## orthorhombic antipolar Hf0.5Zr0.5O2 (space group No. 61, Pbca) containing holmium on 18.8% of its cation sites and charge-balancing oxygen vacancies on 4.69% of its O sites, no applied stress, one SQS realization with cell contents Hf13Zr13Ho6O61
GGA-PBEsol results
remark: not checked against measurements; the antipolar phase is strongly distorted; a more distorted form of the stress-free antipolar phase is lower
shortest pseudocubic lattice parameter: 5.090 Å
intermediate edge length of the pseudocubic cell: 5.135 Å
largest of the three pseudocubic cell lengths: 5.211 Å

## reaction Ir(MeCp)(chd)* → Ir(MeCp)* + chd* on Ir(211) precovered with 5.5 H per nm², 1.82 nm² cell, chd: 1,3-cyclohexadiene
rev-vdW-DF2 results
remark: this method missed its lab check on clean surfaces' barriers; an adsorbate's ring lies on the surface, and has nearly left its metal
E_TS − E_IS, with the adsorbed reactant as initial state: 0.35 eV

## trigonal tantalum nitride Ta2N [P-31m], B_i defect, alternative low-energy site, B kicks out a host N atom and occupies its site, coordinated by 6 Ta and 1 N, 0.13 Å from the nearest ideal N position, with host N displaced off-lattice
r²SCAN results
Bader charge on B: -1.65 e
V_Bader(B): 10.5 Å3

## Ru(CO)4 adsorbed on NH-precovered Ru(0001) with 7.9 NH per nm², 1.02 nm² of surface per periodic cell
r2SCAN+rVV10//rev-vdW-DF2 results
remark: the same calculation in rev-vdW-DF2 missed its lab check on clean surfaces; a ligand is bound by another atom than usual; the layer rearranges into a higher form than its reference, and a lower one may exist; an adsorbed state may be short-lived; it may split as it lands
ΔΔE_ads vs. clean surface (positive = weaker binding): 0.54 eV

## AlN(0001) with three of every four top Al atoms bonded to OH and the fourth to H2O, recoil ejection of H from the surface, primary knock-on atom H in the topmost position, 1 H–O bond to the slab, directed along the normal toward vacuum, 1.00 nm² cell, 0 K
r²SCAN results
remark: not checked against measurements
unrelaxed removal energy of neutral H (all atoms fixed): 5.34 eV

## hydroxylated (-111)-oriented monoclinic HfO2 surface with 2.3 × 10¹⁴ terminal and 2.3 × 10¹⁴ bridging OH per cm², band of the Hf-O stretch of OH bonded to Al and Hf (one mode per cell) at the reacting site after the step O-H* + AlEt3 → O-AlEt2* + C2H6, cell covering 1.3 square nanometres
GGA-PBEsol results
remark: not checked against measurements; the product may have lower forms; rough, from few k-points
sum of the two in-plane components of the infrared intensity per cell: 0.4 km/mol

## Ti3SiC2 [P63/mmc], V migration by the vacancy mechanism, on Si's site, paired with a vacancy of Si
optB86b-vdW on r2SCAN geometries results
remark: the same calculation in r2SCAN missed its lab check; diffusion in real samples may be far faster
activation energy of diffusion with equilibrium vacancies, referenced to bulk Si: 3.23 eV

## Ta substituting for Al at the Σ5 (310)[001] symmetric tilt grain boundary in L12 Al3Sc, most stable site, one solute atom per 1.06 nm²
r²SCAN results
distance from the Ta solute to the nearest Al atom: 2.63 Å
distance from the Ta solute to the nearest Sc atom: 3.09 Å
Bader charge on the Ta solute atom: -1.65 e
Voronoi volume V_V of solute Ta: 16.5 Å3